Simulation summary

[SevenNet-l3i5 (machine-learned potential)] CoPt3Ni2 (C2/m, no. 12): shear modulus (VRH average) = 72.58 GPa, isotropic Young's modulus in the Voigt–Reuss–Hill (VRH) scheme = 196.4 GPa, isotropic Poisson ratio (VRH) = 0.353, longitudinal wave speed cL in a polycrystal = 4.535 km/s, S-wave velocity of the polycrystalline material = 2.162 km/s, Debye temperature from elastic constants = 303.5 K